Calculated properties

When BaAl4Se7 (space group Pmn2_1, orthorhombic) is calculated with r2SCAN+rVV10, the m_e* is 0.44 m₀.
We ran r2SCAN+rVV10 on KNb2Cl11 (space group P-1) and found that its m_e* is 2.20 m₀.